LaYMo2N6 in Pm, [001] axis strained by +2.4%, remaining dimensions unchanged / DFT-r2SCAN / min. optical phonon freq. at Γ (imag. as negative) 47.55 cm-1 / mean clamped-ion dielectric constant 7.208 / long-wavelength index of refraction (isotropic average) 2.685
rhombohedral Bi2Te3 in R-3m, -3% uniaxial deformation along [11-20] / r2SCAN+D3(BJ) / min. optical phonon freq. at Γ (imag. as negative) 38.53 cm-1
BeCdZn2O4 in R3m / DFT-r2SCAN / min. optical phonon freq. at Γ (imag. as negative) 32.85 cm-1
Hf3TaNi2 in Fmm2 / DFT-PBEsol / min. optical phonon freq. at Γ (imag. as negative) 92.22 cm-1 / electron-phonon coupling parameter 0.433 / average distance an electron travels between collisions at room temperature 2.968 nm
BaMgAl in I4/mmm, -2% uniaxial strain along [110] / DFT-HSE06 / min. optical phonon freq. at Γ (imag. as negative) 68.45 cm-1
Sr2NbO4 in I4/mmm, +2% uniaxial strain along [110] / DFT-PBEsol / min. optical phonon freq. at Γ (imag. as negative) 73.58 cm-1
AgAuO2 in Pmmm / DFT-PBEsol / min. optical phonon freq. at Γ (imag. as negative) 71.56 cm-1
In2SiSTe2 in P3m1 / DFT-HSE06 / min. optical phonon freq. at Γ (imag. as negative) 38.64 cm-1
2H-TaS2 in P6_3/mmc, [11-20] axis strained by +3%, remaining dimensions unchanged / BEEF-vdW / min. optical phonon freq. at Γ (imag. as negative) 11.16 cm-1
Sn3Si5GeC3 in Cm / DFT-r2SCAN / min. optical phonon freq. at Γ (imag. as negative) 103.0 cm-1
Ag3Te2 in P-3m1 / PET-OMAD-S (machine-learned potential) / min. optical phonon freq. at Γ (imag. as negative) 65.69 cm-1
Nb2Co in I4/mcm / DFT-HSE06 / min. optical phonon freq. at Γ (imag. as negative) 134.9 cm-1
MgBeAsH in P3m1, at the lattice parameters of MgBePH / DFT-HSE06 / min. optical phonon freq. at Γ (imag. as negative) 161.4 cm-1
In3GaN2Sb2 in C2/m / DFT-HSE06 / min. optical phonon freq. at Γ (imag. as negative) -129.4 cm-1
Sc4Co in I4/m / MACE-MPA-0 (machine-learned potential) / min. optical phonon freq. at Γ (imag. as negative) 96.88 cm-1
AlNb2Ru3 in P4/mmm / DFT-PBEsol / min. optical phonon freq. at Γ (imag. as negative) 90.76 cm-1
Te in R-3, at 0.5 GPa / DFT-PBEsol / min. optical phonon freq. at Γ (imag. as negative) 67.17 cm-1
GeSi6C in R3m, at 10 GPa / SevenNet-0 (machine-learned potential) / min. optical phonon freq. at Γ (imag. as negative) 77.49 cm-1
RaZrO3 in Pm-3m / DFT-r2SCAN / min. optical phonon freq. at Γ (imag. as negative) 120.2 cm-1 / mean clamped-ion dielectric constant 4.558 / long-wavelength index of refraction (isotropic average) 2.135 / double refraction (n_e − n_o) 0.000
C49 HfSi2 in Cmcm, +1.5% biaxial strain in the (010) plane, other dimensions held / DFT-PBEsol / min. optical phonon freq. at Γ (imag. as negative) 105.9 cm-1
PtNiSe4 in P2/m / HSE06+D3(BJ) / min. optical phonon freq. at Γ (imag. as negative) 94.31 cm-1
NbSi2 in Cmcm / SG4 / min. optical phonon freq. at Γ (imag. as negative) 115.8 cm-1
gamma′-Ni3Al in Pm-3m, +1.6% biaxial strain in the (001) plane, other dimensions held / DFT-PBEsol / min. optical phonon freq. at Γ (imag. as negative) 198.7 cm-1
KScTe2 in P6_3/mmc, at the lattice parameters of RbScTe2 / DFT-r2SCAN / min. optical phonon freq. at Γ (imag. as negative) 26.21 cm-1 / mean clamped-ion dielectric constant 6.859 / long-wavelength index of refraction (isotropic average) 2.619
LaRhSi in P4/nmm / DFT-PBEsol / min. optical phonon freq. at Γ (imag. as negative) 94.49 cm-1
K2Li2PtO4 in C2/m / r2SCAN+D3(BJ)-ATM / min. optical phonon freq. at Γ (imag. as negative) 95.30 cm-1 / mean clamped-ion dielectric constant 4.121 / long-wavelength index of refraction (isotropic average) 2.030
post-perovskite MgGeO3 in Cmcm, -2% biaxial strain in the (010) plane / DFT-PBEsol / min. optical phonon freq. at Γ (imag. as negative) 121.9 cm-1 / mean clamped-ion dielectric constant 3.927 / long-wavelength index of refraction (isotropic average) 1.982; vs experiment: unstrained MgGeO3 (phase not stated): refractive index 1.755 (at 589 nm, middle principal value)
ZrCu4ZnAl2 in P4/mmm / DFT-HSE06 / min. optical phonon freq. at Γ (imag. as negative) 70.14 cm-1
TaW3Mo4 in Pmmm, (100)-plane biaxial strain: +1.5% / PET-OMat-S (machine-learned potential) / min. optical phonon freq. at Γ (imag. as negative) 95.45 cm-1
Mg2SnSiAs4 in I-4 / DFT-PBEsol / min. optical phonon freq. at Γ (imag. as negative) 62.90 cm-1
NaLi3Sr2Te4 in Cm / PET-MAD-S 1.6 (machine-learned potential) / min. optical phonon freq. at Γ (imag. as negative) 52.44 cm-1
RuPt2Al4 in R-3m, -1% uniaxial strain along [0001] / DFT-r2SCAN / min. optical phonon freq. at Γ (imag. as negative) 95.67 cm-1